Computed values

formula; case; functional; remark; result
amorphous InGaZnO4 generated with a cooling rate of 3 K/ps; "Zn atom (with a share of the trapped electrons; neighbours O at 1.94, 2.08 and 2.32 Å; H at 1.75 Å; nearest metal Ga at 2.53 Å; 1.33 Å from the defect) at an O vacancy holding one H (charge -1; as H on metal; the missing O was bonded to 1 In, 1 Ga and 2 Zn; nearest metals Zn at 1.3 Å, Ga at 1.9 Å, Zn at 1.9 Å, In at 2.6 Å and Ga at 3.2 Å)"; HSE06 ΔSCF on r²SCAN geometries; "not checked against measurements; a learned potential made the glass; it may ionize in a larger cell; metals trap two of the electrons, and in HSE06 such forms are almost never as stable as charge +1; without the cell's charged background, about 0.2 eV higher per unit of positive charge"; core-level Zn 2p binding-energy shift (relative to its element's mean in the defect-free film) -0.10 eV
amorphous Ga-Zn oxide (Ga:Zn = 1:2); "Zn atom (neighbours O at 1.89, 1.98 and 1.99 Å; nearest metal Zn at 2.72 Å; 2.09 Å from the defect) at an O vacancy (charge +2; the missing O was bonded to 1 Ga and 3 Zn; nearest metals Zn at 2.1 Å, Ga at 2.3 Å, Zn at 2.5 Å, Zn at 2.7 Å and Zn at 2.9 Å)"; HSE06 ΔSCF on r²SCAN geometries; "not checked against measurements; a learned potential made the glass; includes a lasting rearrangement of the glass; without the cell's charged background, about 0.2 eV higher per unit of positive charge"; core-level Zn 2p binding-energy shift (relative to its element's mean in the defect-free film) 1.04 eV
Ga-Zn-O in the amorphous phase (Ga:Zn at. ratio 5:1); metal atom (of those within 4 Å) whose 1s level changes most at an O vacancy (charge +2); r²SCAN ΔSCF; "not checked against measurements; a learned potential made the glass; without the cell's charged background, about 0.2 eV higher per unit of positive charge; most sites include a lasting rearrangement of the glass"; "core-level Zn 2p binding-energy shift (relative to its element's mean in the defect-free film, mean over 7 sites where that is Zn) 0.42 eV; core-level Zn 2p binding-energy shift (relative to its element's mean in the defect-free film, lowest of 7 sites where that is Zn) -0.25 eV; core-level Zn 2p binding-energy shift (relative to its element's mean in the defect-free film, highest of 7 sites where that is Zn) 0.86 eV"
amorphous Ga-Zn oxide (Ga:Zn = 1:5); "Zn atom (neighbours O at 1.95, 1.98, 1.99 and 2.09 Å; nearest metal Zn at 2.81 Å; 2.42 Å from the defect) at interstitial H (charge +1; as a hydroxyl; nearest metals Zn at 2.4 Å, Zn at 2.5 Å, Zn at 2.5 Å, Zn at 2.6 Å and Zn at 2.6 Å)"; r²SCAN ΔSCF; "not checked against measurements; a learned potential made the glass; without the cell's charged background, about 0.2 eV higher per unit of positive charge"; core-level Zn 2p binding-energy shift (relative to its element's mean in the defect-free film) 0.44 eV
amorphous oxide with a metal composition of In:Ga:Zn = 5:1:6; "Zn atom (neighbours O at 1.94, 1.98 and 2.03 Å; H at 1.74 Å; nearest metal Zn at 3.01 Å; 1.74 Å from the defect) at an O vacancy holding one H (charge +1; as H on metal; the missing O was bonded to 4 Zn; nearest metals Zn at 1.9 Å, Zn at 1.9 Å, Zn at 1.9 Å, Zn at 2.2 Å and Ga at 3.4 Å)"; LAK ΔSCF on r²SCAN geometries; "not checked against measurements; a learned potential made the glass; without the cell's charged background, about 0.2 eV higher per unit of positive charge"; core-level Zn 2p binding-energy shift (relative to its element's mean in the defect-free film) 0.28 eV
In-Zn-O in the amorphous phase (In:Zn at. ratio 1:5); "Zn atom (with a share of the trapped electrons; neighbours O at 1.93, 1.99 and 2.00 Å; nearest metal Zn at 2.43 Å; 2.31 Å from the defect) at interstitial H (charge -1; as a hydroxyl; nearest metals Zn at 2.0 Å, Zn at 2.3 Å, Zn at 2.5 Å, Zn at 2.5 Å and Zn at 2.8 Å)"; r²SCAN ΔSCF; "not checked against measurements; a learned potential made the glass; it may ionize in a larger cell; metals trap two of the electrons, and in HSE06 such forms are almost never as stable as charge +1; without the cell's charged background, about 0.2 eV higher per unit of positive charge"; core-level Zn 2p binding-energy shift (relative to its element's mean in the defect-free film) -0.22 eV
amorphous In-Ga-Zn oxide (In:Ga:Zn = 4:1:1); "Zn atom (with a share of the trapped electrons; neighbours O at 1.98, 2.04 and 2.05 Å; nearest metal Ga at 2.44 Å; 3.76 Å from the defect) at interstitial H (charge -1; as a hydroxyl; nearest metals Zn at 2.4 Å, In at 2.7 Å, In at 3.1 Å, Ga at 3.1 Å and Ga at 3.2 Å)"; HSE06 ΔSCF on r²SCAN geometries; "not checked against measurements; a learned potential made the glass; it may ionize in a larger cell; metals trap two of the electrons, and in HSE06 such forms are almost never as stable as charge +1; includes a lasting rearrangement of the glass; without the cell's charged background, about 0.2 eV higher per unit of positive charge"; core-level Zn 2p binding-energy shift (relative to its element's mean in the defect-free film) -0.51 eV
amorphous Ga-Zn oxide (Ga:Zn = 1:1); "Zn atom (neighbours O at 1.89, 1.98, 1.99 and 2.20 Å; nearest metal Ga at 2.82 Å; 2.29 Å from the defect) at an O vacancy (charge +2; the missing O was bonded to 2 Ga and 1 Zn; nearest metals Ga at 1.7 Å, Ga at 2.0 Å, Zn at 2.3 Å, Ga at 2.6 Å and Ga at 2.7 Å)"; r²SCAN ΔSCF; "not checked against measurements; a learned potential made the glass; without the cell's charged background, about 0.2 eV higher per unit of positive charge"; core-level Zn 2p binding-energy shift (relative to its element's mean in the defect-free film) 0.96 eV